Task: estimate the LAK on r2SCAN geometries result for an O atom (bonded to 2 In, 1 Ga and 1 Zn; 3.01 Å from the defect) at an O vacancy holding one H (charge +1; as H on metal; the missing O was bonded to 2 In and 1 Zn; nearest metals In at 2.1 Å, In at 2.1 Å, Zn at 2.3 Å, Ga at 2.9 Å and Zn at 3.1 Å) in am-InGaZnO4 (remark: such values missed their lab check; a learned potential made the glass; the structure isn't a minimum in HSE06; the sign means little, as η is near 1).
Answer: quadrupole coupling C_Q of ¹⁷O -2.43 MHz